First-principles data

PBEsol run on FrK3Br4 in Cmmm, No. 65 finished: formation energy from the elements = -1.82 eV atom⁻¹
HSE06 run on TiIrCuGa in F-43m, No. 216 (remark: doubtful: it includes the strain energy of another functional's geometry) finished: formation energy from the elements = -0.62 eV atom⁻¹
r2SCAN run on Zr2GaC in R-3m finished: formation energy from the elements = -0.86 eV atom⁻¹
SevenNet-l3i5 (machine-learned potential) run on CsLiSeO4 in F-43m, No. 216 finished: formation energy from the elements = -1.42 eV atom⁻¹